First-principles data

At the r2SCAN on HSE06 geometries level, Co on Si's site in diamond cubic Si in Fd-3m (charge 0, spin 1/2, about C3v symmetry, nucleus: Si with 1 Co at 2.33 Å and 3 Si at 2.34 to 2.38 Å, 2.33 Å from the atom with the most spin, mean of 3 alike) (remark: not fully relaxed; may be spin-contaminated) shows a Voronoi spin population of the atom of -0.058 electrons.
According to DD-PBE0 on HSE06 geometries, a P-on-Si substitution complexed with interstitial C in 4H-CSi (4H polytype, charge +1, spin 1, on the hexagonal site of Si, about Cs symmetry, nucleus: P with 4 C at 1.70 to 1.82 Å, part of the defect, 2.61 Å from the atom with the most spin) has a Voronoi spin population of the atom of 0.089 electrons.